Computed values

crystal	symmetry	system	method	remark	substitution energy [eV]
Al5InN6	P3m1, #156	C substitutional on N (site 6 of 6), 1/24 substitution	PBEsol+D3	doubtful: it includes the strain energy of another functional's geometry	3.93
SnGe2Si5	P3m1, #156	Sb substitutional on Ge (next to 1 Ge and 3 Si), 1/8 substitution	LDA	doubtful: it includes the strain energy of another functional's geometry	0.78
Al2InSc2N5	R3m, #160	Co substitutional on Al (site 2 of 2), 1/8 substitution	MACE-MPA-0 (machine-learned potential)	-	3.92
Re3MoS4Te4	R3m, #160	As substitutional on Te (next to 3 Re), 1/8 substitution	PBE	-	0.40
Ga2SeS	P3m1, #156	Cd substitutional on Ga (site 4 of 4), 1/16 substitution	PET-OMat-S+D3(BJ) (machine-learned potential)	-	0.93
W2MoVS8	Pmm2	Re substituting for W (site 1 of 2), 1 in 4	LDA	-	0.97
AgCu2Sn	Pmn21	Ge substituting for Sn, 1 in 8	PBEsol	-	0.21
Si4Ge3C	P-43m, #215	Al substitutional on Si, 1/16 substitution	PET-MAD-S 1.6 (machine-learned potential)	-	-0.20
Ge3Si3N8	Pm	Ga substituting for Ge (site 2 of 3), 1 in 6	LDA	doubtful: it includes the strain energy of another functional's geometry	1.42
TiZrN2I2	Pmm2, #25	Se substitutional on I (3-fold site), 1/8 substitution	PBE+D3(BJ)	-	1.65
MoWTi2Si4	Pmm2, #25	Pb substitutional on Ti (next to 6 Si, 2 Ti and 4 W), 1/8 substitution	MACE-MPA-0 (machine-learned potential)	-	2.82
periclase (MgO)	-	Cu substitutional on Mg, 1/16 substitution	PBEsol	-	5.09